First-principles data

With r2SCAN+rVV10, averaged at 300 K, we obtain for SrThN2 (R-3m) an average effective mass of holes of 0.88 m₀.
Calculations on SbBr3 (R3) with r2SCAN+D3, averaged at 300 K yield an average effective mass of holes of 1.471 m₀.
Calculations on LuCuSeS (P3m1) with r2SCAN, averaged at 300 K yield an average effective mass of holes of 0.50 m₀.
With r2SCAN, averaged at 300 K, we obtain for wurtzite cadmium sulphide (P6_3mc) an average effective mass of holes of 1.24 m₀. Experiment gives it a hole mass of 0.8 m_e (wurtzite).
Calculations on Cd3ZrSe2Cl6 (P2) with a calculation of effective masses (r2SCAN on HSE06+D3's structure, without spin-orbit coupling) yield an average effective mass of holes of 0.94 m₀, an electron density-of-states effective mass of 0.63 m₀, a m*e along the lightest axis of 0.26 m₀, a m*e along the heaviest axis of 43.11 m₀, an energy separation to the next conduction band at the CBM of 0.36 eV and a hole density-of-states effective mass of 2.16 m₀.
Calculations on SrAcAlGeO6 (F-43m) with a calculation of effective masses (r2SCAN on HSE06's structure, without spin-orbit coupling) yield an average effective mass of holes of 1.76 m₀, an electron density-of-states effective mass of 0.34 m₀, a m*e along the lightest axis of 0.35 m₀, a m*e along the heaviest axis of 0.35 m₀, an energy separation to the next conduction band at the CBM of 1.65 eV and a hole density-of-states effective mass of 5.24 m₀.
Calculations on Hg3Se2Br2 (P-4m2) with r2SCAN+rVV10, averaged at 300 K yield an average effective mass of holes of 0.77 m₀.
Calculations on GaSbO4 (P2/c) with a calculation of effective masses (r2SCAN on HSE06's structure, without spin-orbit coupling) yield an average effective mass of holes of 4.10 m₀, an electron density-of-states effective mass of 0.24 m₀, a m*e along the lightest axis of 0.23 m₀, a m*e along the heaviest axis of 0.26 m₀, an energy separation to the next conduction band at the CBM of 3.87 eV and a hole density-of-states effective mass of 8.71 m₀.
Calculations on Tl2HgGeS4 (I-42m) with r2SCAN+rVV10, averaged at 300 K yield an average effective mass of holes of 0.79 m₀.
Calculations on SrTeI (P2_1/c) with r2SCAN+rVV10, averaged at 300 K yield an average effective mass of holes of 0.17 m₀.
With r2SCAN+U, averaged at 300 K, we obtain for La2CoFeO6 (C2/m) an average effective mass of holes of 0.93 m₀.
Calculations on Mg2ZnO3 (P-3m1) with a calculation of effective masses (r2SCAN on HSE06's structure, without spin-orbit coupling) yield an average effective mass of holes of 2.73 m₀, an electron density-of-states effective mass of 0.34 m₀, a m*e along the lightest axis of 0.34 m₀, a m*e along the heaviest axis of 0.35 m₀, an energy separation to the next conduction band at the CBM of 3.47 eV and a hole density-of-states effective mass of 4.50 m₀.
Calculations on Tl5SbO5 (Cmc2_1) with r2SCAN, averaged at 300 K yield an average effective mass of holes of 2.39 m₀.
With r2SCAN, averaged at 300 K, we obtain for CaSbS2I (C2/m) an average effective mass of holes of 1.10 m₀.
With r2SCAN+rVV10, averaged at 300 K, we obtain for Tl4SnS3 (I4cm) an average effective mass of holes of 0.38 m₀.
With r2SCAN+rVV10, averaged at 300 K, we obtain for AlGe2HTe (P3m1) an average effective mass of holes of 0.46 m₀.